{"formula": "vacuum-separated ZrO₂ (001) slab containing 6 cation planes and constructed from the non-centrosymmetric orthorhombic structure (space group Pca2_1)", "case": "polar c axis, 1 HF adsorbed on each surface per 27 Å² cell, surfaces labeled by the as-cut polarization", "xc": "LDA on r2SCAN+rVV10 geometries", "remark": "not checked against measurements; the film left that phase as it relaxed, and what it became depends on the search; rough, as the bare film leaves this phase", "[E(slab + n HF) − E(bare slab) − n E(HF)]/n [eV]": -2.682}